IrSn4 [P4/nbm, #125], (100) facet, 6.3 Å thick film / PBEsol / D(E) averaged from about 0.2 eV below to about 0.2 eV above EF 0.539 states/eV per atom
ordered Rb0.5Li0.5Br [Immm, #71], (100) facet, 10.7 Å thick film / PBEsol+D3(BJ) / ionisation energy 5.89 eV
Ge3Nb4Si5Ti4 [Pm, #6], neutral vacant Nb site (VNb) (next to 2 Ge, 2 Nb, 6 Si and 2 Ti), supercell of 32 atoms / r²SCAN / mean radial displacement of the defect's first coordination shell (positive outward) -0.066 Å / greatest distance moved by any host atom 0.225 Å
B2Mo3 [P4/mbm, #127], substitutional Mg on the Mo site (MgMo) (12-fold site), 1 of 18 replaced / r²SCAN (remark: doubtful) / substitution energy 0.25 eV
O6SrW2 [C2/m, #12], (010) facet, 4.4 Å thick film / v2-sregTM / ionisation energy 6.38 eV
SScSe [P-1, #2], (100) facet, 11.2 Å thick film / r²SCAN / specific surface energy 0.69 J/m^2
CdTe [Pbca, #61], (001) facet, 8.0 Å thick film / HSE06 / mean NN distance 2.755 Å / slab thickness between the outermost nuclei 6.279 Å / minimum interatomic distance 2.731 Å
C4Ga3O4ScY4 [Pm, #6] / r²SCAN / average distance between Sc and its 4 nearest neighbours 2.192 Å / average distance between Ga and its 4 nearest neighbours 2.082 Å
NSc2Y [R-3m, #166], (11-20) facet, 4.9 Å thick film / r²SCAN+D3(BJ)+SOC / D(E) averaged from about 0.2 eV below to about 0.2 eV above EF 1.201 states/eV per atom
LaAuS2 [Pmma], (001) surface, 17.3 Å film / HISS / ionisation energy 5.20 eV
ordered RuGe0.125Si0.875 [P4/mmm, #123], substitutional Sb on the Si site (SbSi) (site 5 of 5), with 14.3% antimony / MGGAC / D(E) averaged from about 0.4 eV below to about 0.4 eV above EF 0.251 states/eV per atom
BaPd2SbSn [P4/nmm, #129], neutral vacant Ba site (VBa), supercell of 30 atoms / HISS / D(E) averaged from about 0.4 eV below to about 0.4 eV above EF 0.420 states/eV per atom
Ga4La2PtZn3 [P-4m2, #115] / r²SCAN / a-axis lattice constant 4.293 Å / c-axis length 10.57 Å
ClHSZr [R3m, #160], two-dimensional structure, N = 2 layers / PBEsol / effective mass of electrons 3.18 m_0
ilmenite-type CuO3V [R-3, #148], substitutional Pb on the vanadium site (Pb_V), 1 of 8 replaced / LDA / net spin magnetic moment per cell 1 μ_B / maximum atom-resolved spin moment 0.148 μ_B
I3InK [R3, #146] / HSE06 / V/N 45.8 Å3/atom
BaCaSn2Zn2 [Imm2, #44] / vdW-DF3-opt1 / calculated electronic band gap 0.00 eV
Al3Pt2 [P-3m1, #164], substitutional Mg on the Pt site (MgPt), 1 of 18 replaced / PBEsol / substitution energy 3.11 eV
ordered Cd0.5Zn0.5Te [R3m, #160], substitutional In on the Zn site (InZn), 1 of 7 replaced / optB88-vdW+U / calculated largest energy gap near the Fermi level 0.443 eV / calculated HOMO-LUMO energy gap ΔEHL 0.000 eV
davemaoite (CaO3Si) [Pm-3m, #221], substitutional Au on the Ca site (AuCa), 1 of 8 replaced / HSE06 / net spin magnetic moment per cell 1 μ_B / maximum atom-resolved spin moment 0.571 μ_B
Ba3Cl2Si [Immm, #71], substitutional Te on the Cl site (TeCl), 1 of 10 replaced / r²SCAN / a-axis lattice constant 4.802 Å / unit cell dimension b 6.575 Å / c-axis length 14.14 Å / ⟨d⟩ from the doped site to its 6 NNs 3.418 Å / ΔV/V (per-atom volumes) 1.905 %
NbRh5Zr6 [Immm, #71], (001) facet, 6.9 Å thick film / HISS / calculated electronic band gap 0.00 eV
CGaNTi3 [P-3m1, #164], neutral vacant Ti site (VTi) (next to 6 N), supercell size: 48 atoms, reference: pure elements / SevenNet-0 (machine-learned potential) / defect formation enthalpy ΔHf 3.79 eV
As2BaPt2 [I4/mmm, #139], neutral vacant Ba site (VBa), supercell of 30 atoms / PBEsol / D(E) averaged from about 0.4 eV below to about 0.4 eV above EF 0.452 states/eV per atom
Mg2MnSe3 [Imm2, #44], (100) facet, 8.4 Å thick film / PBEsol (remark: not the ground state) / electron affinity χ 4.17 eV
Mo2O8Zr [C2/m, #12] / G0W0+BSE / Eb^exc of the direct-exciton ground state 0.863 eV / E_opt (first bright exciton) 3.875 eV / reflectivity R(λ = 589 nm) 12.75 % / refractive index at 589 nm 2.111
IrCo2Ni2Al5 [P4mm], neutral Co-on-Ir antisite, 40-atom cell / r²SCAN / mean radial displacement of the defect's first coordination shell (positive outward) -0.028 Å / greatest distance moved by any host atom 0.051 Å
Mg4In5Ga, (001) film, about 14 Å thick (on the ordered crystal's own axes) / r²SCAN / E_vac − EF 3.86 eV
Hg2Mg2S5Zn [Cm, #8] / M05-2X / calculated largest energy gap near the Fermi level 4.549 eV / calculated HOMO-LUMO energy gap ΔEHL 4.549 eV
Al7Au [Fm-3m, #225], substitutional Ge on the Al site (GeAl) (next to 12 Al), 1 of 56 replaced / optB88-vdW (remark: doubtful: it includes the strain energy of another functional's geometry) / substitution energy 0.46 eV
CeNi2Si2 [I4/mmm, #139], (100) facet, 8.0 Å thick film / PBEsol / mean NN distance 2.383 Å / slab thickness between the outermost nuclei 6.171 Å / minimum interatomic distance 2.233 Å
CuO8P2Zn2 [P-1, #2] / PBEsol / formation energy from the elements -1.83 eV/atom